{"formula": "GdZnGa", "sg": "P63/mmc", "xc": "r²SCAN", "atomic volume [Å^3/atom]": 20.4}
{"formula": "Th2Mn2Co15", "sg": "R-3m", "xc": "r²SCAN", "atomic volume [Å^3/atom]": 13.2}